r²SCAN+D4 run on Pr7O8Te2 (R-3m) (remark: 4f moments left out; the magnetic order is undecided) finished: maximum atomic magnetic moment μ_max = 0.08 Bohr magnetons, volume magnetization μ0M = 0.01 T, magnitude of the spin polarisation P at the Fermi energy = 1 %
r²SCAN+U run on Ni9O14 (C2) finished: maximum atomic magnetic moment μ_max = 1.66 Bohr magnetons, volume magnetization μ0M = 0.00 T, ferromagnetic stabilization energy relative to the lowest competing magnetic order = -21 meV per magnetic atom